Calculated properties

formula & case & method & remark & intensity-weighted average harmonic wavenumber [cm-1] \\
\hline
(101) surface of α-cristobalite SiO2 with 4.9 Q³ silanols/nm² & band of the umbrella of CH3 bonded to C (2 modes per cell) at the reacting site after the step O-HfCl3* + iPrOH → O-HfCl2(OiPr)* + HCl (earlier: HfCl4 binds at O-H and loses Cl as HCl), A_cell = 1.6 nm² & GGA-PBEsol & such values missed their lab check in r2SCAN+rVV10; another conformer than in r2SCAN+rVV10; the product may have lower forms & 1331 \\